bare Mo(110) versus amorphous Si3N4 with 4.3 NH2 and 4.3 NH per nm², initial uptake of Mo(CO)6 after the inhibitor methanesulfonic acid (100 Pa; a layer with a one-molecule gap in each cell wherever it stays), precursor at 10 Pa; transition-state theory on rev-vdW-DF2//r²SCAN+rVV10 (no better than guessing on published processes) (remark: this method missed its lab check on sticking probabilities; first steps on ideal surfaces, not a film's selectivity; one patch of a glass that a learned potential made; the slab has a lower form; this approach missed its lab check on selectivity; uptake on Mo(110) may be too low; uptake on Si3N4 may be too high); log10 of the uptake selectivity for Mo(110) over Si3N4 (ratio of rates) at 150 °C 0.8; log10 of the uptake selectivity for Mo(110) over Si3N4 (ratio of rates) at 250 °C -0.1; log10 of the uptake selectivity for Mo(110) over Si3N4 (ratio of rates) at 350 °C -0.7